Task: estimate the HSE06 result for orthorhombic Ag2 Ba2 O2 Se2 Zn1 in Cmce.
Answer: computed bandgap 2.0 eV

Q: What does r²SCAN give for a (110) slab of tetragonal hafnium aluminum silicide (HfAl₂Si) in I4/mmm?
A: The E_surf is 1.5 J m⁻².

Q: What does r2SCAN+rVV10 give for monoclinic nickel pyrovanadate in C2/m?
A: The bulk modulus B is 140 GPa.

Task: estimate the r²SCAN result for tetragonal As2 Cd4 Cs5 I3 Te2 in P4/mmm.
Answer: calculated density 5.05 g cm⁻³, formation energy ΔEcp relative to the most competing phases -5 meV atom⁻¹ and cohesive energy 2.44 eV/atom

Q: What does r²SCAN give for a (100)-oriented orthorhombic Al1 C4 N1 Si4 surface in Pmn2₁?
A: The E_surf is 3.0 J m⁻².

Task: estimate the r²SCAN result for a (110)-oriented tetragonal gallium(III) sulfide surface in I4₁/amd (remark: perhaps lowered by a distortion).
Answer: E_surf 0.3 J m⁻²

Task: estimate the HSE06 result for In2Al(BO3)3 in P-3c1.
Answer: enthalpy of formation -2.4 eV/atom

Task: estimate the r2SCAN+rVV10 result for triclinic silver hafnium fluoride (Ag₅Hf₂F₁₃) in P1.
Answer: computed bandgap 2.1 eV

Task: estimate the r²SCAN result for monoclinic sodium titanium oxide (Na₂Ti₆O₁₁) in C2/m.
Answer: calculated density 3.91 g cm⁻³, formation energy ΔEcp relative to the most competing phases 67 meV atom⁻¹, cohesive energy 6.24 eV/atom and total density of states (TDOS) at EF 0.12 per eV per atom

Task: estimate the r²SCAN result for hexagonal Au17 C18 P1 Zr36 in P6̄m2.
Answer: atomic volume 17 Å3/atom

Task: estimate the r²SCAN result for orthorhombic strontium platinum germanide (Sr₂PtGe₃) in Pmm2.
Answer: atomic volume 25 Å3/atom

Q: What does r2SCAN+U give for monoclinic zinc nickel iron oxide (Zn₂NiFe₃O₈) in C2/m?
A: The bulk modulus B is 183 GPa.

Q: What does r²SCAN give for orthorhombic La1 Ru1 Sc3 Sn2 Sr1 in Pnma?
A: The atomic volume is 27 Å3/atom.

Q: What does r2SCAN+rVV10 give for triclinic platinum aluminum tin telluride (Pt₄AlSn₃Te₄) in P1?
A: The enthalpy of formation is -0.6 eV/atom.

Q: What does r2SCAN0 give for Cs3AsO3 in R-3c?
A: The net magnetic moment μ is 0.0 μB per atom.

Q: What does r2SCANh give for monoclinic Cu16 Pb1 S16 Si7 Te16 Zn8 in P2?
A: The enthalpy of formation is -0.4 eV/atom.